First-principles data

formula	system	method	remark	log10 of the desorption rate constant in s⁻¹ (200 °C)	log10 of the desorption rate constant in s⁻¹ (300 °C)	log10 of the desorption rate constant in s⁻¹ (400 °C)
MoF6 on Mo/N-terminated β-Mo2N(001)	-	detailed balance with unit sticking on rev-vdW-DF2	this method missed its lab check on binding energies	-23.6	-16.6	-11.8
cyclo[CH(SiH3)CHCHCHCH] adsorbed on Si-terminated C49-TiSi2(021) (axes a < c < b)	-	detailed balance with unit sticking on rev-vdW-DF2	this method missed its lab check on binding energies	2.1	5.3	7.6
(CH3)2NNH2_ads on rhodium (111)	-	detailed balance with unit sticking on optB88-vdW//rev-vdW-DF2	the same calculation in rev-vdW-DF2 missed its lab check on binding energies	0.4	3.4	5.5
Mo(N(CH3)2)4 adsorbed on Si-terminated hexagonal MoSi2(10-11)	-	detailed balance with unit sticking on r2SCAN+rVV10//rev-vdW-DF2	the same calculation in rev-vdW-DF2 missed its lab check on binding energies	-5.9	-0.8	2.7
SiH3OC(CH3)(CHC(CH3)(O)) adsorbed on the Ir (211) facet	-	detailed balance with unit sticking on r2SCAN+rVV10//rev-vdW-DF2	the same calculation in rev-vdW-DF2 missed its lab check on binding energies; a lower, chelated state may have been missed; some starts fell apart, so it may be short-lived	-15.9	-9.8	-5.6
(CH3)3CNH2_ads on molybdenum (111)	-	detailed balance with unit sticking on optB88-vdW//rev-vdW-DF2	the same calculation in rev-vdW-DF2 missed its lab check on binding energies	2.1	4.6	6.4
RhCp(CO)2 adsorbed on Si-terminated MnP-type RhSi(011) (axes b < a < c)	-	detailed balance with unit sticking on r2SCAN+rVV10//rev-vdW-DF2	the same calculation in rev-vdW-DF2 missed its lab check on binding energies; some starts fell apart, so it may be short-lived	-4.7	-0.7	2.1
AlH2(Me-amd) adsorbed on Ru(0001)	Me-amd: N,N'-dimethylacetamidinate	detailed balance with unit sticking on optB88-vdW//rev-vdW-DF2	the same calculation in rev-vdW-DF2 missed its lab check on binding energies; some starts fell apart, so it may be short-lived	-19.2	-12.8	-8.4
AlHCl2 adsorbed on Al/Sc-terminated Al3Sc(111)	-	detailed balance with unit sticking on optB88-vdW//rev-vdW-DF2	the same calculation in rev-vdW-DF2 missed its lab check on binding energies	-1.1	2.0	4.1
NiCp(NO) adsorbed on Ni/Si-terminated NiSi(010) (axes b < a < c)	-	detailed balance with unit sticking on RPBE//rev-vdW-DF2	the same calculation in rev-vdW-DF2 missed its lab check on binding energies	3.8	6.1	7.8
SiCl3CH3 adsorbed on Si-terminated IrSi(011) (axes b < a < c)	-	detailed balance with unit sticking on optB88-vdW//rev-vdW-DF2	the same calculation in rev-vdW-DF2 missed its lab check on binding energies	10.5	11.3	11.9
SiHCl3 adsorbed on the Co/Si termination of CoSi2(110)	-	detailed balance with unit sticking on rev-vdW-DF2	this method missed its lab check on binding energies; some starts fell apart, so it may be short-lived	12.1	12.7	13.1
Al(C2H5)Br2 adsorbate on Al3Ta(110), Al-terminated	-	detailed balance with unit sticking on RPBE//rev-vdW-DF2	the same calculation in rev-vdW-DF2 missed its lab check on binding energies	6.0	8.0	9.4
Si3H8 adsorbed on Co/Si-terminated CoSi(100)	-	detailed balance with unit sticking on rev-vdW-DF2	this method missed its lab check on binding energies; an adsorbate has partly split; some starts fell apart, so it may be short-lived	-17.5	-11.1	-6.6
SiBr3N(CH3)2 adsorbate on NbSi2(10-12), Si-terminated	-	detailed balance with unit sticking on rev-vdW-DF2	this method missed its lab check on binding energies	10.7	11.9	12.8
AlH3_ads on tungsten (110)	-	detailed balance with unit sticking on optB88-vdW//rev-vdW-DF2	the same calculation in rev-vdW-DF2 missed its lab check on binding energies	-18.8	-12.8	-8.6
SiO adsorbed on the Al/Rh termination of RhAl(110)	-	detailed balance with unit sticking on RPBE//rev-vdW-DF2	the same calculation in rev-vdW-DF2 missed its lab check on binding energies	-5.8	-1.9	0.8
cyclo[C(CH3)CH2CH2CH2CH] adsorbed on Si-terminated ZrSi2(021) (axes c < a < b)	-	detailed balance with unit sticking on rev-vdW-DF2	this method missed its lab check on binding energies	7.1	9.0	10.3
surface-bound SiBr2I2 on silicon-terminated tetragonal WSi2(112)	-	detailed balance with unit sticking on optB88-vdW//rev-vdW-DF2	the same calculation in rev-vdW-DF2 missed its lab check on binding energies; an adsorbate has partly split; a pose with a barely broken bond is lower; some starts fell apart, so it may be short-lived	2.9	5.2	6.8
CH3_ads on copper (111)	-	detailed balance with unit sticking on r2SCAN+rVV10//rev-vdW-DF2	the same calculation in rev-vdW-DF2 missed its lab check on binding energies	-0.9	2.0	4.1
SiFI3 adsorbed at the Ni-terminated (100) face of δ-Ni2Si, with axes b < a < c	-	detailed balance with unit sticking on r2SCAN+rVV10//rev-vdW-DF2	the same calculation in rev-vdW-DF2 missed its lab check on binding energies	-2.7	0.7	3.1
Al(C2H5)2Br adsorbed on Al-terminated γ-TiAl(110)	-	detailed balance with unit sticking on rev-vdW-DF2	this method missed its lab check on binding energies; some starts fell apart, so it may be short-lived	2.5	5.2	7.1
CHCOH_ads on nickel (111)	-	detailed balance with unit sticking on optB88-vdW//rev-vdW-DF2	the same calculation in rev-vdW-DF2 missed its lab check on binding energies	-14.8	-9.1	-5.2
Al(N(CH3)2)2(iPr-amd) adsorbed on Al/Co-terminated CoAl(110)	iPr-amd: N,N'-diisopropylacetamidinate	detailed balance with unit sticking on optB88-vdW//rev-vdW-DF2	the same calculation in rev-vdW-DF2 missed its lab check on binding energies	0.5	4.3	6.9